First-principles data

LaIr4B4 (P42/n), (001) surface, 7.9 Å film
functional: r2SCAN
average nearest-neighbor distance: 2.101 Å
slab thickness between the outermost nuclei: 6.353 Å
shortest nearest-neighbor distance: 1.864 Å

rhombohedral BiBr₆CsLi₂ (R3̄), (112̄0) surface plane, 3.5 Å film
functional: HSE06
average nearest-neighbor distance: 2.632 Å
slab thickness between the outermost nuclei: 2.216 Å
shortest nearest-neighbor distance: 2.413 Å

CdHg3Se2Te2 (R3m), (11-20) surface, 11.2 Å film
functional: r2SCAN
average nearest-neighbor distance: 2.695 Å
slab thickness between the outermost nuclei: 9.867 Å
shortest nearest-neighbor distance: 2.602 Å

Nb3CrAl2C2 (P3m1), (11-20) surface, 4.6 Å film
functional: PBEsol
average nearest-neighbor distance: 2.182 Å
slab thickness between the outermost nuclei: 3.010 Å
shortest nearest-neighbor distance: 1.928 Å

orthorhombic STeW (Pmma), atomically thin sheet, 3 layers
functional: HSE06+D3
average nearest-neighbor distance: 2.491 Å
thickness between the outermost atoms: 17.38 Å
mean interlayer spacing ⟨d⟩: 6.838 Å

tetragonal Au₄CeZn₂ (I4/mmm), (100) surface plane, 6.9 Å film
functional: PBEsol
average nearest-neighbor distance: 2.745 Å
slab thickness between the outermost nuclei: 5.973 Å
shortest nearest-neighbor distance: 2.640 Å

tetragonal RuTa₈ (I4/mmm), (100) surface plane, 9.7 Å film
functional: r2SCAN
average nearest-neighbor distance: 2.728 Å
slab thickness between the outermost nuclei: 7.901 Å
shortest nearest-neighbor distance: 2.664 Å

CrLiSe₂, film, in (112̄0) orientation,, about 7 Å thick ({110} on the underlying cubic axes), with Cu for the outermost Li
functional: PBEsol
average nearest-neighbor distance: 2.399 Å
thickness between the outermost atoms: 5.745 Å
distance from a substituted site to the nearest host atom in the film: 2.307 Å

KLiMnCl6 (P312), (11-20) surface, 12.5 Å film
functional: HSE06
average nearest-neighbor distance: 2.338 Å
slab thickness between the outermost nuclei: 12.64 Å
shortest nearest-neighbor distance: 2.139 Å

orthorhombic N₂OTaY (Pnma), (100) surface plane, 5.7 Å film
functional: HSE06
average nearest-neighbor distance: 1.982 Å
slab thickness between the outermost nuclei: 4.689 Å
shortest nearest-neighbor distance: 1.882 Å

tetragonal CoO₆OsSr₂ (I4/m), (100) surface plane, 8.2 Å film
functional: r2SCAN
average nearest-neighbor distance: 2.012 Å
slab thickness between the outermost nuclei: 7.640 Å
shortest nearest-neighbor distance: 1.732 Å

La3Au2Si4 (C2/m), (010) surface, 6.4 Å film
functional: r2SCAN
average nearest-neighbor distance: 2.627 Å
slab thickness between the outermost nuclei: 4.328 Å
shortest nearest-neighbor distance: 2.307 Å

tetragonal Ge₄Ni (P4/nbm), (001) surface plane, 10.4 Å film
functional: PBEsol
average nearest-neighbor distance: 2.433 Å
slab thickness between the outermost nuclei: 7.880 Å
shortest nearest-neighbor distance: 2.364 Å

Co2AgSn4 (R-3m), (10-11) surface, 7.1 Å film
functional: r2SCAN
average nearest-neighbor distance: 2.578 Å
slab thickness between the outermost nuclei: 5.801 Å
shortest nearest-neighbor distance: 2.515 Å

monoclinic GaI₂ (C2), (100) surface plane, 12.4 Å film
functional: HSE06
average nearest-neighbor distance: 2.656 Å
slab thickness between the outermost nuclei: 12.02 Å
shortest nearest-neighbor distance: 2.509 Å

orthorhombic Cu₂GeS₃ (Imm2), (010) surface plane, 11.0 Å film
functional: r2SCAN
average nearest-neighbor distance: 2.206 Å
slab thickness between the outermost nuclei: 9.375 Å
shortest nearest-neighbor distance: 2.185 Å

tetragonal Cu₂Sc₂Sn (P4/mbm), (101) surface plane, 9.3 Å film
functional: r2SCAN
average nearest-neighbor distance: 2.582 Å
slab thickness between the outermost nuclei: 8.572 Å
shortest nearest-neighbor distance: 2.406 Å

CaLaNi4Ge2 (P-6m2), (11-20) surface, 6.1 Å film
functional: r2SCAN
average nearest-neighbor distance: 2.454 Å
slab thickness between the outermost nuclei: 4.787 Å
shortest nearest-neighbor distance: 2.327 Å

RbAuCdS2 (Pcca), (001) surface, 13.9 Å film
functional: r2SCAN
average nearest-neighbor distance: 2.535 Å
slab thickness between the outermost nuclei: 14.34 Å
shortest nearest-neighbor distance: 2.309 Å

monoclinic PdTaTe₂ (P2₁/c), atomically thin sheet, 1 layer
functional: r2SCAN+D3(BJ)
average nearest-neighbor distance: 2.689 Å
thickness between the outermost atoms: 4.806 Å
a: 6.382 Å
unit-cell edge length b: 8.296 Å

rhombohedral Al₅IrNi₂Rh₂ (R3m), (112̄0) surface plane, 6.2 Å film
functional: r2SCAN
average nearest-neighbor distance: 2.482 Å
slab thickness between the outermost nuclei: 4.352 Å
shortest nearest-neighbor distance: 2.404 Å

tetragonal HgTi (P4/mmm), (101) surface plane, 14.4 Å film
functional: r2SCAN
average nearest-neighbor distance: 2.880 Å
slab thickness between the outermost nuclei: 12.37 Å
shortest nearest-neighbor distance: 2.782 Å

monoclinic RhSnY₂ (P2₁/m), (100) surface plane, 5.8 Å film
functional: r2SCAN
average nearest-neighbor distance: 2.783 Å
slab thickness between the outermost nuclei: 4.378 Å
shortest nearest-neighbor distance: 2.740 Å

hexagonal BaCeN₂ (P6₃/mmc), (112̄0) surface plane, 3.6 Å film
functional: HSE06
average nearest-neighbor distance: 2.270 Å
slab thickness between the outermost nuclei: 2.311 Å
shortest nearest-neighbor distance: 2.158 Å